* AlHg2AgTe4 in I-42m, tetragonal: Boltzmann equation in r2SCAN+rVV10 fraction of the phonon thermal conductivity carried by interband tunneling at 300 K (r2SCAN BTE) 18.18 %, lattice thermal conductivity anisotropy ratio κ_max/κ_min at 300 K (BTE, r2SCAN) 1.35, lattice contribution to the thermal conductivity along the least conducting axis at 300 K, calculated by solving the BTE with the r²SCAN functional 0.44 W/mK, mean relative phonon linewidth at 300 K (BTE, r2SCAN) 7.55 %, Tr(κL)/3 at 300 K from DFT (r2SCAN) and the Boltzmann transport equation 0.54 W/mK
* CaGaO4B in Ccc2, orthorhombic: Boltzmann equation in r2SCAN fraction of the phonon thermal conductivity carried by interband tunneling at 300 K (r2SCAN BTE) 13.71 %, lattice thermal conductivity anisotropy ratio κ_max/κ_min at 300 K (BTE, r2SCAN) 1.36, lattice contribution to the thermal conductivity along the least conducting axis at 300 K, calculated by solving the BTE with the r²SCAN functional 3.00 W/mK, mean relative phonon linewidth at 300 K (BTE, r2SCAN) 2.53 %, average κL (r2SCAN, 300 K) 3.46 W/mK
* BeCd3S4 in I-42m, tetragonal: Boltzmann equation in r2SCAN fraction of the phonon thermal conductivity carried by interband tunneling at 300 K (r2SCAN BTE) 1.42 %, lattice thermal conductivity anisotropy ratio κ_max/κ_min at 300 K (BTE, r2SCAN) 1.12, lattice contribution to the thermal conductivity along the least conducting axis at 300 K, calculated by solving the BTE with the r²SCAN functional 5.92 W/mK, mean relative phonon linewidth at 300 K (BTE, r2SCAN) 1.29 %, Tr(κL)/3 at 300 K from DFT (r2SCAN) and the Boltzmann transport equation 6.41 W/mK, average lattice thermal conductivity at 300 K for a grain size of 20 nm (r2SCAN) 1.51 W/mK
* AlZn2CuTe4 in I-42m, tetragonal: Boltzmann equation in r2SCAN+rVV10 fraction of the phonon thermal conductivity carried by interband tunneling at 300 K (r2SCAN BTE) 0.86 %, lattice thermal conductivity anisotropy ratio κ_max/κ_min at 300 K (BTE, r2SCAN) 1.02, lattice contribution to the thermal conductivity along the least conducting axis at 300 K, calculated by solving the BTE with the r²SCAN functional 12.33 W/mK, mean relative phonon linewidth at 300 K (BTE, r2SCAN) 1.00 %, Tr(κL)/3 at 300 K from DFT (r2SCAN) and the Boltzmann transport equation 12.52 W/mK
* Ti2Zn3O7 in Cmc21, orthorhombic: Boltzmann equation in r2SCAN fraction of the phonon thermal conductivity carried by interband tunneling at 300 K (r2SCAN BTE) 32.90 %, lattice thermal conductivity anisotropy ratio κ_max/κ_min at 300 K (BTE, r2SCAN) 1.13, lowest directional κL at 300 K (r2SCAN) 2.70 W/mK, mean relative phonon linewidth at 300 K (BTE, r2SCAN) 4.82 %, Tr(κL)/3 at 300 K from DFT (r2SCAN) and the Boltzmann transport equation 2.90 W/mK
* Te2O5 in P21: Boltzmann equation in r2SCAN+rVV10 fraction of the phonon thermal conductivity carried by interband tunneling at 300 K (r2SCAN BTE) 2.94 %, lattice thermal conductivity anisotropy ratio κ_max/κ_min at 300 K (BTE, r2SCAN) 3.18, lattice contribution to the thermal conductivity along the least conducting axis at 300 K, calculated by solving the BTE with the r²SCAN functional 3.08 W/mK, mean relative phonon linewidth at 300 K (BTE, r2SCAN) 1.49 %, Tr(κL)/3 at 300 K from DFT (r2SCAN) and the Boltzmann transport equation 6.97 W/mK
* pyrochlore Sn2La2O7: Boltzmann equation in r2SCAN fraction of the phonon thermal conductivity carried by interband tunneling at 300 K (r2SCAN BTE) 6.00 %, lattice thermal conductivity anisotropy ratio κ_max/κ_min at 300 K (BTE, r2SCAN) 1.00, lattice contribution to the thermal conductivity along the least conducting axis at 300 K, calculated by solving the BTE with the r²SCAN functional 7.15 W/mK, mean relative phonon linewidth at 300 K (r2SCAN) 2.1 %, average κL (r2SCAN, 300 K) 7.15 W/mK
* MgP2 in Pna21, orthorhombic: Boltzmann equation in r2SCAN fraction of the phonon thermal conductivity carried by interband tunneling at 300 K (r2SCAN BTE) 0.98 %, lattice thermal conductivity anisotropy ratio κ_max/κ_min at 300 K (BTE, r2SCAN) 1.38, lattice contribution to the thermal conductivity along the least conducting axis at 300 K, calculated by solving the BTE with the r²SCAN functional 10.82 W/mK, mean relative phonon linewidth at 300 K (BTE, r2SCAN) 0.93 %, average κL (r2SCAN, 300 K) 12.57 W/mK
* ZnCdMg2S4 in I-42m, tetragonal: Boltzmann equation in r2SCAN+rVV10 fraction of the phonon thermal conductivity carried by interband tunneling at 300 K (r2SCAN BTE) 1.41 %, lattice thermal conductivity anisotropy ratio κ_max/κ_min at 300 K (BTE, r2SCAN) 1.33, lattice contribution to the thermal conductivity along the least conducting axis at 300 K, calculated by solving the BTE with the r²SCAN functional 7.87 W/mK, mean relative phonon linewidth at 300 K (BTE, r2SCAN) 1.24 %, Tr(κL)/3 at 300 K from DFT (r2SCAN) and the Boltzmann transport equation 9.61 W/mK, average lattice thermal conductivity at 300 K for a grain size of 20 nm (r2SCAN+rVV10) 2.51 W/mK
* ZnCu2SiTe2Se2 in C2, monoclinic: Boltzmann equation in r2SCAN fraction of the phonon thermal conductivity carried by interband tunneling at 300 K (r2SCAN BTE) 1.43 %, lattice thermal conductivity anisotropy ratio κ_max/κ_min at 300 K (BTE, r2SCAN) 1.17, lattice contribution to the thermal conductivity along the least conducting axis at 300 K, calculated by solving the BTE with the r²SCAN functional 5.19 W/mK, mean relative phonon linewidth at 300 K (BTE, r2SCAN) 1.67 %, Tr(κL)/3 at 300 K from DFT (r2SCAN) and the Boltzmann transport equation 5.75 W/mK
* Al2Ca3O6 in I4/mmm, tetragonal: Boltzmann equation in r2SCAN fraction of the phonon thermal conductivity carried by interband tunneling at 300 K (r2SCAN BTE) 10.89 %, lattice thermal conductivity anisotropy ratio κ_max/κ_min at 300 K (BTE, r2SCAN) 1.81, lattice contribution to the thermal conductivity along the least conducting axis at 300 K, calculated by solving the BTE with the r²SCAN functional 4.68 W/mK, mean relative phonon linewidth at 300 K (BTE, r2SCAN) 2.65 %, average κL (r2SCAN, 300 K) 7.22 W/mK
* Al2GaN3 in Cm, monoclinic: Boltzmann equation in r2SCAN fraction of the phonon thermal conductivity carried by interband tunneling at 300 K (r2SCAN BTE) 0.10 %, lattice thermal conductivity anisotropy ratio κ_max/κ_min at 300 K (BTE, r2SCAN) 1.48, lattice contribution to the thermal conductivity along the least conducting axis at 300 K, calculated by solving the BTE with the r²SCAN functional 105.78 W/mK, mean relative phonon linewidth at 300 K (r2SCAN) 0.3 %, Tr(κL)/3 at 300 K from DFT (r2SCAN) and the Boltzmann transport equation 129.26 W/mK
* dolomite-type SrSnB2O6: Boltzmann equation in r2SCAN fraction of the phonon thermal conductivity carried by interband tunneling at 300 K (r2SCAN BTE) 3.05 %, lattice thermal conductivity anisotropy ratio κ_max/κ_min at 300 K (BTE, r2SCAN) 1.56, lattice contribution to the thermal conductivity along the least conducting axis at 300 K, calculated by solving the BTE with the r²SCAN functional 5.59 W/mK, mean relative phonon linewidth at 300 K (r2SCAN) 1.4 %, Tr(κL)/3 at 300 K from DFT (r2SCAN) and the Boltzmann transport equation 7.67 W/mK
* stannite-type ZnAg2GeS4: Boltzmann equation in r2SCAN+rVV10 fraction of the phonon thermal conductivity carried by interband tunneling at 300 K (r2SCAN BTE) 15.84 %, lattice thermal conductivity anisotropy ratio κ_max/κ_min at 300 K (BTE, r2SCAN) 2.15, lattice contribution to the thermal conductivity along the least conducting axis at 300 K, calculated by solving the BTE with the r²SCAN functional 0.61 W/mK, mean relative phonon linewidth at 300 K (BTE, r2SCAN) 5.28 %, average κ_lat (r2SCAN+vdW, 300 K) 1.08 W/mK
* ordered Sr0.25Ca0.75O in Pm-3m, cubic: Boltzmann equation in r2SCAN fraction of the phonon thermal conductivity carried by interband tunneling at 300 K (r2SCAN BTE) 3.00 %, lattice thermal conductivity anisotropy ratio κ_max/κ_min at 300 K (BTE, r2SCAN) 1.00, lattice contribution to the thermal conductivity along the least conducting axis at 300 K, calculated by solving the BTE with the r²SCAN functional 10.97 W/mK, mean relative phonon linewidth at 300 K (BTE, r2SCAN) 2.90 %, average κL (r2SCAN, 300 K) 10.97 W/mK
* BeAg2GeO4 in I-4, tetragonal: Boltzmann equation in r2SCAN fraction of the phonon thermal conductivity carried by interband tunneling at 300 K (r2SCAN BTE) 15.95 %, lattice thermal conductivity anisotropy ratio κ_max/κ_min at 300 K (BTE, r2SCAN) 1.55, lattice contribution to the thermal conductivity along the least conducting axis at 300 K, calculated by solving the BTE with the r²SCAN functional 1.25 W/mK, mean relative phonon linewidth at 300 K (BTE, r2SCAN) 4.20 %, average κL (r2SCAN, 300 K) 1.71 W/mK
* CaN6 in Fddd, orthorhombic: Boltzmann equation in r2SCAN fraction of the phonon thermal conductivity carried by interband tunneling at 300 K (r2SCAN BTE) 23.00 %, lattice thermal conductivity anisotropy ratio κ_max/κ_min at 300 K (BTE, r2SCAN) 1.64, lattice contribution to the thermal conductivity along the least conducting axis at 300 K, calculated by solving the BTE with the r²SCAN functional 1.72 W/mK, mean relative phonon linewidth at 300 K (BTE, r2SCAN) 4.70 %, Tr(κL)/3 at 300 K from DFT (r2SCAN) and the Boltzmann transport equation 2.41 W/mK, average lattice thermal conductivity at 300 K for a grain size of 50 nm (r2SCAN) 2 W/mK
* MgAlBO4 in Pnma: Boltzmann equation in r2SCAN+rVV10 fraction of the phonon thermal conductivity carried by interband tunneling at 300 K (r2SCAN BTE) 2.63 %, lattice thermal conductivity anisotropy ratio κ_max/κ_min at 300 K (BTE, r2SCAN) 1.95, lattice contribution to the thermal conductivity along the least conducting axis at 300 K, calculated by solving the BTE with the r²SCAN functional 12.83 W/mK, mean relative phonon linewidth at 300 K (BTE, r2SCAN) 0.90 %, average κ_lat (r2SCAN+vdW, 300 K) 20.59 W/mK
* Zn2CdMgTe4 in I-42m, tetragonal: Boltzmann equation in r2SCAN+rVV10 fraction of the phonon thermal conductivity carried by interband tunneling at 300 K (r2SCAN BTE) 1.37 %, ratio of the largest to the smallest principal lattice thermal conductivity at 300 K in r2SCAN with van der Waals interactions 1.13, κ_lat along the lowest-conductivity axis (T = 300 K, r2SCAN+rVV10) 5.77 W/mK, mode-averaged phonon linewidth normalized by frequency at 300 K in r2SCAN with van der Waals corrections 1.2 %, Tr(κL)/3 at 300 K from DFT (r2SCAN) and the Boltzmann transport equation 6.28 W/mK
* ordered Sc2Te0.5S2.5 in C2/m, monoclinic: Boltzmann equation in r2SCAN fraction of the phonon thermal conductivity carried by interband tunneling at 300 K (r2SCAN BTE) 5.00 %, mean relative phonon linewidth at 300 K (BTE, r2SCAN) 1.80 %
* ordered Mg0.8Hg0.2S in R3m, rhombohedral: Boltzmann equation in r2SCAN+rVV10 fraction of the phonon thermal conductivity carried by interband tunneling at 300 K (r2SCAN BTE) 3.00 %, lattice thermal conductivity anisotropy ratio κ_max/κ_min at 300 K (BTE, r2SCAN) 10.50, lattice contribution to the thermal conductivity along the least conducting axis at 300 K, calculated by solving the BTE with the r²SCAN functional 0.77 W/mK, mean relative phonon linewidth at 300 K (BTE, r2SCAN) 2.80 %, average κ_lat (r2SCAN+vdW, 300 K) 5.6 W/mK
* HfSe2S in P21/m, monoclinic: Boltzmann equation in r2SCAN+rVV10 fraction of the phonon thermal conductivity carried by interband tunneling at 300 K (r2SCAN BTE) 6.96 %, mean relative phonon linewidth at 300 K (BTE, r2SCAN) 5.67 %, Tr(κL)/3 at 300 K from DFT (r2SCAN) and the Boltzmann transport equation 2.02 W/mK
* RhPdO2 delafossite: Boltzmann equation in r2SCAN fraction of the phonon thermal conductivity carried by interband tunneling at 300 K (r2SCAN BTE) 0.08 %, mean relative phonon linewidth at 300 K (BTE, r2SCAN) 0.42 %
* ZrSr4O6 in R-3c, rhombohedral: Boltzmann equation in r2SCAN fraction of the phonon thermal conductivity carried by interband tunneling at 300 K (r2SCAN BTE) 18.25 %, lattice thermal conductivity anisotropy ratio κ_max/κ_min at 300 K (BTE, r2SCAN) 1.70, lowest directional κL at 300 K (r2SCAN) 2.27 W/mK, mean relative phonon linewidth at 300 K (BTE, r2SCAN) 2.99 %, Tr(κL)/3 at 300 K from DFT (r2SCAN) and the Boltzmann transport equation 2.80 W/mK
* Nb2CaO4 in Pbcm, orthorhombic: Boltzmann equation in r2SCAN fraction of the phonon thermal conductivity carried by interband tunneling at 300 K (r2SCAN BTE) 1.34 %, lattice thermal conductivity anisotropy ratio κ_max/κ_min at 300 K (BTE, r2SCAN) 3.01, lattice contribution to the thermal conductivity along the least conducting axis at 300 K, calculated by solving the BTE with the r²SCAN functional 11.41 W/mK, mean relative phonon linewidth at 300 K (BTE, r2SCAN) 0.55 %, Tr(κL)/3 at 300 K from DFT (r2SCAN) and the Boltzmann transport equation 25.95 W/mK, average lattice thermal conductivity at 300 K for a grain size of 50 nm (r2SCAN) 11.3 W/mK
* Sr4GeN4 in P21/c, monoclinic: Boltzmann equation in r2SCAN fraction of the phonon thermal conductivity carried by interband tunneling at 300 K (r2SCAN BTE) 21.00 %, lattice thermal conductivity anisotropy ratio κ_max/κ_min at 300 K (BTE, r2SCAN) 1.49, lowest directional κL at 300 K (r2SCAN) 1.59 W/mK, mean relative phonon linewidth at 300 K (BTE, r2SCAN) 2.70 %, Tr(κL)/3 at 300 K from DFT (r2SCAN) and the Boltzmann transport equation 1.87 W/mK
* SrSm2O4 in Fd-3m: Boltzmann equation in r2SCAN fraction of the phonon thermal conductivity carried by interband tunneling at 300 K (r2SCAN BTE) 3.00 %, lattice thermal conductivity anisotropy ratio κ_max/κ_min at 300 K (BTE, r2SCAN) 1.00, lattice contribution to the thermal conductivity along the least conducting axis at 300 K, calculated by solving the BTE with the r²SCAN functional 11.65 W/mK, mean relative phonon linewidth at 300 K (BTE, r2SCAN) 2.10 %, Tr(κL)/3 at 300 K from DFT (r2SCAN) and the Boltzmann transport equation 11.65 W/mK, average lattice thermal conductivity at 300 K for a grain size of 20 nm (r2SCAN) 2.9 W/mK
* TaMgLaCaO6 in Pc, monoclinic: Boltzmann equation in r2SCAN fraction of the phonon thermal conductivity carried by interband tunneling at 300 K (r2SCAN BTE) 14.33 %, lattice thermal conductivity anisotropy ratio κ_max/κ_min at 300 K (BTE, r2SCAN) 1.23, lattice contribution to the thermal conductivity along the least conducting axis at 300 K, calculated by solving the BTE with the r²SCAN functional 3.00 W/mK, mean relative phonon linewidth at 300 K (BTE, r2SCAN) 2.65 %, average κL (r2SCAN, 300 K) 3.36 W/mK
* Bi2PbSe4 in R-3m, rhombohedral: Boltzmann equation in r2SCAN+rVV10 fraction of the phonon thermal conductivity carried by interband tunneling at 300 K (r2SCAN BTE) 15.44 %, lattice thermal conductivity anisotropy ratio κ_max/κ_min at 300 K (BTE, r2SCAN) 2.72, lattice contribution to the thermal conductivity along the least conducting axis at 300 K, calculated by solving the BTE with the r²SCAN functional 0.63 W/mK, mean relative phonon linewidth at 300 K (BTE, r2SCAN) 4.78 %, Tr(κL)/3 at 300 K from DFT (r2SCAN) and the Boltzmann transport equation 1.36 W/mK
* Cd2MgO3 in Cmc21, orthorhombic: Boltzmann equation in r2SCAN fraction of the phonon thermal conductivity carried by interband tunneling at 300 K (r2SCAN BTE) 1.75 %, lattice thermal conductivity anisotropy ratio κ_max/κ_min at 300 K (BTE, r2SCAN) 1.66, lowest directional κL at 300 K (r2SCAN) 6.70 W/mK, mean relative phonon linewidth at 300 K (BTE, r2SCAN) 1.29 %, Tr(κL)/3 at 300 K from DFT (r2SCAN) and the Boltzmann transport equation 8.75 W/mK
* PtLa2BaO5 in P4/mbm, tetragonal: Boltzmann equation in r2SCAN fraction of the phonon thermal conductivity carried by interband tunneling at 300 K (r2SCAN BTE) 17.00 %, lattice thermal conductivity anisotropy ratio κ_max/κ_min at 300 K (BTE, r2SCAN) 1.12, lattice contribution to the thermal conductivity along the least conducting axis at 300 K, calculated by solving the BTE with the r²SCAN functional 2.46 W/mK, mean relative phonon linewidth at 300 K (BTE, r2SCAN) 3.10 %, average κL (r2SCAN, 300 K) 2.56 W/mK
* In2CuAsS2 in I-4m2, tetragonal: Boltzmann equation in r2SCAN fraction of the phonon thermal conductivity carried by interband tunneling at 300 K (r2SCAN BTE) 1.44 %, mean relative phonon linewidth at 300 K (BTE, r2SCAN) 2.40 %